Calculated properties

When Zn at the Σ7 (0001) twist grain boundary in hcp Ru (substituted for Ru where the boundary is most open, one solute atom per 1.33 nm² of grain boundary) is calculated with DFT-r2SCAN (remark: this method missed its lab check), the segregation energy from a substitutional site in bulk Ru (negative if bound) is -0.66 eV.